First-principles data

Within r2SCAN, the Mg atom at the [1-100]-axis symmetric tilt grain boundary on the (11-24) plane of hcp Ru (Ru substitutional site, 1.8 Å off the boundary plane, 1 solute/0.65 nm²) (remark: this method missed its lab check) is found to have an E_seg relative to a substitutional site in bulk Ru (negative if bound) of -0.53 eV.